RhPt (space group P4/mmm)
functional: DFT-LDA
density of electronic states g(E) within roughly 0.2 eV on either side of the Fermi level: 1.688 states/eV per atom
Fermi-surface average of vF: 4.049 10⁵ m/s